GaAs (F$\bar{4}$3m, cubic), (111) CTB, a rotation twin, repeated every 36 Å by TASK on r2SCAN geometries (remark: not checked against measurements) → computed band gap without the fault 1.666 eV